Computed values

[PBEsol] SrHfIr2Al [I-4m2]: density of states within about 0.4 eV of the Fermi level = 0.501 states/eV per atom
[SG4] K2NiF4-type Ca2SiO4 [I4/mmm], (100) surface, 5.3 Å film: ionization energy = 3.78 eV
[PBEsol] orthorhombic Ni17Si [Amm2, No. 38], closely spaced dopants: shortest distance between the two Si atoms = 2.679 Å
[HSE06] Pb6Se5Te [Pmmm]: calculated widest gap near the Fermi level = 0.630 eV, calculated gap between filled and empty levels = 0.630 eV
[PBEsol] NSnTi2, (11-20) thin film, slab thickness of about 8 Å, indexed in the ordered cell, Sn atoms nearest the surface replaced with Pb: density of states within about 0.2 eV of the Fermi level = 0.655 states/eV per atom
[HSE06] Mg2CdZn2Te5 [I-4m2], Cu substituting for Mg, 1 in 10: calculated widest gap near the Fermi level = 2.093 eV, calculated gap between filled and empty levels = 0.000 eV
[HISS] orthorhombic Ta2W [Cmcm, No. 63], (001) face, t_film = 9.2 Å: density of states within about 0.2 eV of the Fermi level = 0.709 states/eV per atom
[r2SCAN+rVV10] NbSn2S3Se3 [P3m1]: density of states within about 0.4 eV of the Fermi level = 0.230 states/eV per atom
[HSE06] monoclinic Ba3Bi2Cl3SbSr3 [Cm, No. 8]: bulk modulus = 16 GPa
[HSE06] TiCu7Al5 [C2], neutral Al vacancy (next to 6 Al, 7 Cu and 1 Ti), 26-atom cell: density of states within about 0.4 eV of the Fermi level = 0.334 states/eV per atom
[r2SCAN+D3(BJ)-ATM] Zr2S3Se, P substituting for S (site 1 of 3) in a sheet, 1 in 18 (remark: doubtful: it includes the strain energy of another functional's geometry): substitution energy = 2.96 eV
[LDA] XA-type CoFe2Si, (110) face, t_film = 7.8 Å: work function = 5.16 eV
[PBEsol] triclinic Ir4O7Se [P1, No. 1], widely separated impurity pair: density of states within about 0.4 eV of the Fermi level = 0.501 states/eV per atom, interaction energy of the pair (negative for attraction) = -0.831 eV
[HSE06] Pt6Ni5Al [C2/m]: magnetic moment = 0.61 μB per atom
[r2SCAN] rhombohedral Al2Hf3O12Sr3 [R3, No. 146], neutral O vacancy (site 1 of 4), 40-site supercell, all Δμ = 0 relative to the elemental phases: formation energy = 6.80 eV
[PBEsol] cubic Fe12Pd3Pt [Im-3m, No. 229], neutral Fe vacancy, calculated in a cell of 32 atoms: mean outward shift of the defect site's first shell of neighbours = -0.041 Å, largest shift of a host atom = 0.058 Å